- AlIn3Sb2Bi2 (space group Fmm2): PBE+D3(BJ) (remark: doubtful: the cell and its end members may not have kept one structure) mixing enthalpy with respect to P4mm In2SbBi and P4mm Al2SbBi 15.01 meV/atom